r2SCAN+U run on NaCo(HCO2)3 (C2) finished: formation energy = -1.2 eV per atom
r2SCAN meta-GGA run on Ca5Sn3O (I4/mcm) finished: formation energy = -1.3 eV per atom